triclinic Cl4 Ga1 Hg1 (No. 2) | evGW@r2SCAN | calculated energy gap 5.85 eV
tetragonal Fe1 O6 Sr2 Ta1 (No. 123) | r2SCAN+SOC (remark: doubtful: the k-mesh, or the interpolation on it, may be too coarse) | magnetic moment per atom 0.47 μB/atom
cubic Ba6 O8 Ti1 (No. 225) | PBEsol | bulk modulus B 85 GPa
trigonal Al1 Ga7 Se6 Te2 (No. 156), pressurized to 4 GPa | HSE06+D3 | cell volume per atom 23.6 Å³/atom
monoclinic Cd5 Hf4 Zn2 (No. 10), at the lattice parameters of Hf4Zn2In5 | PBEsol | DOS within ~0.4 eV of EF 0.799 states/eV per atom
tetragonal Fe5 Ni2 Pd1 Pt2 (No. 123) | SCAN+rVV10 | magnetic moment per atom 1.74 μB/atom
orthorhombic B2 La2 N2 Pd1 Rh1 (No. 21) | r2SCAN | DOS within ~0.4 eV of EF 0.299 states/eV per atom | ΔE vs. P-4m2 order -5.805 meV per atom
trigonal Co2 Pd1 Pt1 Sn2 (No. 156) | r2SCAN | C13 70.52 GPa | C33 228.3 GPa | C44 16.30 GPa | maximum local spin moment 1.782 Bohr magnetons | Poisson's ratio from the Hill-averaged bulk and shear moduli 0.407 | speed of sound (longitudinal, polycrystalline) 3.658 km s⁻¹
orthorhombic S2 Sc3 Si1 (No. 71), biaxially strained by +1% in the (001) plane | PET-OMat-S (machine-learned potential) | cell volume per atom 19.0 Å³/atom
tetragonal Co1 Ni6 Sb1 (No. 123) | PBEsol+DMFT | largest long-lived d-shell local moment in the paramagnetic state 1.525 Bohr magnetons | largest instantaneous d-electron local moment 1.841 Bohr magnetons
monoclinic Al1 La1 Se1 Te1 (No. 6), uniaxial strain ε = -2.25% along [010] | HSE06 | calculated energy gap 0.61 eV
tetragonal lead metatantalate (No. 123) | optB88-vdW | enthalpy of formation -2.90 eV per atom
Au2Cu (Fmmm), I4mm order | WC | DOS within ~0.4 eV of EF 0.288 states/eV per atom
Ta2CrCu (P4/mmm) | PBEsol | bulk modulus B 217 GPa
hexagonal B2 Fe3 Pu1 (No. 191) | AM05 (remark: doubtful) | enthalpy of formation -0.38 eV per atom
orthorhombic Ir3 Pd1 Sc4 (No. 65) | TASK | DOS within ~0.2 eV of EF 0.304 states/eV per atom